Simulation summary

## AgPSe4 (P-1)
hybrid DFT (HSE06) results
calculated band gap: 1.02 eV

## trigonal Ta3VCr8 (P3m1)
DFT (r2SCAN) results
elastic constant C11: 380 GPa
elastic constant C12: 195 GPa
elastic constant C13: 187 GPa
elastic constant C33: 396 GPa
elastic constant C44: 70.3 GPa
elastic constant C14: 1.8 GPa

## tetragonal EuBiV2O8 (I-4m2)
DFT (r2SCAN) results
volume per atom: 14.2 Å³ per atom

## rhombohedral Y4Ru2Rh (R-3m)
DFT (r2SCAN) results
Y 4d orbital occupancy per atom: 2.0
EF-referenced center of mass of the occupied Y 4d partial DOS: -1.72 eV
Ru 4d orbital occupancy per atom: 7.6
EF-referenced center of mass of the occupied Ru 4d partial DOS: -1.41 eV
Rh 4d orbital occupancy per atom: 8.4
EF-referenced center of mass of the occupied Rh 4d partial DOS: -2.16 eV

## rhombohedral Zr6MoIn (R-3)
DFT (r2SCAN) results
ρ × λ (worst axis): 21.9 ×10⁻¹⁶ Ω m²

## Bi2HgNpO8 (Cmmm)
DFT (r2SCAN) results
mean Bader basin volume V_Bader of Bi: 17.2 Å³
mean Bader basin volume V_Bader of Hg: 20.0 Å³
mean Bader basin volume V_Bader of Np: 13.3 Å³
mean Bader basin volume V_Bader of O: 14.5 Å³

## tetragonal cesium tetrachloropalladate(II) (P4/mmm)
r2SCAN+rVV10 results
energy offset between the first and second valence bands: 0.00 eV

## orthorhombic V12GaSn3 (Pmmm)
DFT (r2SCAN) results
volume per atom: 15.3 Å³ per atom

## triclinic C12H11BrO4 (P-1)
r2SCAN+rVV10 results
electron effective mass me* at 6° from a: 1.5 m_e
electron mass 16° off the c-axis: 5.9 m_e
effective mass of electrons (13° from the normal to the a–c plane): 10 m_e

## WAl6 (Cmcm)
DFT (r2SCAN) results
remark: metallic, and in good metals electrons carry most of the heat
K/μ: 1.89
longitudinal elastic wave velocity (vl): 6.05 km s⁻¹
transverse elastic wave velocity vt: 3.37 km s⁻¹
Debye velocity: 3.76 km s⁻¹
Debye temperature: 437 K
glass limit of κ_lat: 1.1 W/m·K

## Hf2PdZn3 (Fmmm)
DFT (r2SCAN) results
reflectance at a wavelength of 450 nm: 50 %
reflectance at a wavelength of 550 nm: 57 %
reflectance at a wavelength of 633 nm: 59 %
reflectance at a wavelength of 650 nm: 58 %

## Sr3Si2B6O16 (P-1)
r2SCAN shifted to the HSE06 gap results
E_onset (direct absorption, α = 1/μm): 8.25 eV
calculated E_onset − Eg: 0.59 eV
E_onset (direct absorption, α = 10/μm): 8.86 eV
α_dir(589 nm): 0.00 per μm
photovoltaic efficiency limit of a 0.5 μm film from direct optical transitions: 0.0 %